DFT results

Crystal & System & Method & Remark & Zr 3d5/2 core-electron binding energy (CEBE) from the adsorbate-free substrate's vacuum level on a scale anchored to one measured line [eV] \\
\hline
clean monoclinic ZrO2(-111) slab & surface Zr atom (bonded to 6 O, and to Cl of the adsorbate; 1.3 Å below the adsorbate-free surface's top heavy atom; one of 4 alike) beside reacted SiHCl3 (split into Cl2HSi (on O and Zr) and Cl (on Zr)), 0.75 nm⁻² coverage & PBEsol ΔSCF on r²SCAN+rVV10 geometries & its lab check passed, but had no case like this; its calibration, in a metal, may not carry over; other products may be lower; less sure for a transition metal in a compound & 186.50 \\